formula; functional; remark; thermochemical threshold energy at 0 K [eV]
gas-phase ion-pair formation e⁻ + InCl2(NMe3) → InCl2⁻ + NMe3⁺ + e⁻; CCSD(T)//ωB97X-D3(BJ); not checked against measurements; 5.68
the gas-phase dissociative electron attachment e⁻ + ScEt2(OH) → ScEt2 + OH⁻; B2GP-PLYP-D3(BJ)//ωB97X-D3(BJ); not checked against measurements; 4.00
the gas-phase dissociative ionization e⁻ + Y(OH)(OEt)2 → Y(OEt)2⁺ + OH + 2 e⁻; ωB97M-V//ωB97X-D3(BJ); not checked against measurements; 10.65
gas-phase dissociative ionization e⁻ + SnCl2(NHMe2) → SnCl2 + HNMe2⁺ + 2 e⁻; CCSD(T)//ωB97X-D3(BJ); not checked against measurements; 9.50
gas-phase dissociative electron attachment e⁻ + SiCl3(OSiMe3) → SiCl3 + OSiMe3⁻; CCSD(T)//ωB97X-D3(BJ); not checked against measurements; 2.96
gas-phase dissociative electron attachment e⁻ + Mg(SiMe3)2 → Mg(SiMe3)⁻ + SiMe3; r2SCAN-D4//ωB97X-D3(BJ); not checked against measurements; 1.25
gas-phase dissociative ionization e⁻ + VO(OEt)3 → VO(OEt)2⁺ + OEt + 2 e⁻; r2SCAN-D4//ωB97X-D3(BJ); "not checked against measurements; a structure keeps a stray imaginary mode"; 11.37
gas-phase ion-pair formation e⁻ + AsMe2(OtBu) → AsMe2⁻ + OtBu⁺ (rearranged) + e⁻; PBE0-D3(BJ)//ωB97X-D3(BJ); not checked against measurements; 8.31
gas-phase dissociative ionization e⁻ + Ge(OH)(OtBu) → Ge(OH) + OtBu⁺ (rearranged) + 2 e⁻; CCSD(T)//ωB97X-D3(BJ); not checked against measurements; 10.07
gas-phase dissociative ionization e⁻ + HfCp(NMe2)3 → HfCp(NMe2)2 + NMe2⁺ (rearranged) + 2 e⁻; ωB97M-V//ωB97X-D3(BJ); not checked against measurements; 9.68
reaction SbH2(NiPr2)(g) + e⁻ → SbH(NiPr2)(g) + H⁻(g); PBE0-D3(BJ)//ωB97X-D3(BJ); not checked against measurements; 1.90
gas-phase dissociative ionization e⁻ + YH(NMe2)2 → Y(NMe2)2 + H⁺ + 2 e⁻; B2GP-PLYP-D3(BJ)//ωB97X-D3(BJ); not checked against measurements; 16.54